Simulation summary

compound; system; functional; remark; ¹⁷O isotropic hyperfine coupling constant [MHz]; ¹⁷O anisotropic hfi parameter (A∥ − a)/2 [MHz]; nuclear quadrupole coupling constant of ¹⁷O [MHz]; atomic spin population (Voronoi partitioning) [electrons]
low quartz (silicon dioxide); Mg_{Si}-N_{O} complex, charge -1, spin 1, about C1 symmetry, nucleus: O with 2 Si at 1.60 to 1.62 Å, 2.71 Å from the atom with the most spin; PBEsol on HSE06 geometries; -; -3.99; -1.42; -4.82; 0.021
monoclinic hafnium dioxide; Y_{Hf}, charge 0, spin 1/2, about C1 symmetry, nucleus: O with 3 Hf at 2.04 to 2.16 Å, 2.74 Å from the atom with the most spin; PBEsol on HSE06 geometries; a lower, rearranged state exists; -6.49; -13.9; -1.36; 0.089